AgTeI (C2/m) by PBEsol -> shear modulus (Hill average) 12.43 GPa, Young's modulus (Hill average) 32.00 GPa, Poisson's ratio (Hill average) 0.287, longitudinal speed of sound in a polycrystal 2.523 km/s, transverse speed of sound in a polycrystal 1.380 km/s
Pt$_2$AuSn$_4$ (R$\bar{3}$m, #166) by r2SCAN -> volume 22.1 Å³ per atom
CaRuSn (P4/nmm), (100) surface, 9.0 Å film by PBEsol -> density of states within about 0.2 eV of the Fermi level 0.711 states/eV per atom
WTi3C4 (I4/mmm), (100) surface, 4.3 Å film by r2SCAN (remark: doubtful) -> density of states within about 0.2 eV of the Fermi level 0.366 states/eV per atom
MgPt$_2$Al (I4/mmm, #139), indium-on-magnesium substitution (In$_{\mathrm{Mg}}$), on 1 of 8 sublattice sites by r2SCAN -> lattice constant a 4.105 Å, lattice constant c 7.091 Å, mean distance from the doped site to its 12 nearest neighbours 2.815 Å, change in volume per atom 1.185 %
ZrCuAl$_2$ (P4/mmm, #123), neutral zirconium-on-copper antisite (Zr$_{\mathrm{Cu}}$), 32-atom supercell, elemental reference states by SG4 (remark: doubtful: it includes the strain energy of another functional's geometry) -> defect formation energy 0.66 eV
RuPtAl2 (P4/mmm), neutral Al-on-Ru antisite, 32-atom cell, from the pure elements by PBEsol -> defect formation energy 2.12 eV
Mg$_9$In$_2$Al (P4/mmm, #123), cadmium-on-magnesium substitution (Cd$_{\mathrm{Mg}}$) (site 1 of 4), on 1 of 36 sublattice sites by HSE12 -> density of states within about 0.4 eV of the Fermi level 0.327 states/eV per atom
Ni3Te2Se4 (C2/m), (010) surface, 5.5 Å film by PBEsol -> density of states within about 0.2 eV of the Fermi level 0.612 states/eV per atom
NbRuAu (Cmcm, #63) by r2SCAN -> energy of formation -0.19 eV per atom
Sn$_2$Te$_3$ (R$\bar{3}$m, #166), selenium-on-tellurium substitution (Se$_{\mathrm{Te}}$) (3-fold site), on 1 of 21 sublattice sites by optB88-vdW -> density of states within about 0.4 eV of the Fermi level 0.498 states/eV per atom
Hg$_2$Zn$_3$S$_2$Te$_3$(010) (Imm2, #44), 6.4 Å thick film by HSE06 -> calculated band gap 1.23 eV
Ru$_3$Ir$_3$Co(11$\bar{2}$0) (R3m, #160), 4.0 Å thick film by PBEsol -> density of states within about 0.2 eV of the Fermi level 1.284 states/eV per atom, spin polarisation near the Fermi level -12.93 %, largest spin moment on one atom 1.746 μB
SrMg$_2$PtGe(100) (I4mm, #107), 4.4 Å thick film by SG4 -> work function 2.70 eV
WMoSSe$_3$ (P2$_1$/m, #11), two-dimensional structure, layer count 4 by HISS -> calculated band gap 1.70 eV
CdGa$_2$HfO$_6$(10$\bar{1}$0) (P$\bar{3}$m1, #164), 8.9 Å thick film by HSE06 -> mean distance to the nearest neighbour 1.941 Å, distance between the film's outermost nuclei 8.086 Å, shortest distance between two atoms 1.751 Å